DFT results

Crystal	Symmetry	System	Method	Remark	Result
Nb1 O6 Sr2 Ti1	P4/mmm	-	WC	-	volume per atom 12.5 Å^3/atom
GaAlAsSb	P3m1	(11-20) surface, 6.2 Å film	GGA-PBE	doubtful: it includes the strain energy of another functional's geometry	γ_surf 0.47 J/m²